r2SCAN run on 4H-SiC (P6_3mc), C interstitial neighboring Ga replacing Si, 4H polytype, -1 charge state, Si site with 4 C neighbors at 1.88–1.89 Å and C site with 4 Si neighbors at 1.88–1.90 Å (remark: such values missed their lab check; the frozen core may make Si's shifts 10 to 20% too large) finished: initial-state Si 2p core-level binding energy shift relative to the pristine crystal for an atom 3.9 Å from the defect center (higher value of 2 inequivalent site types at that distance) = -0.33 eV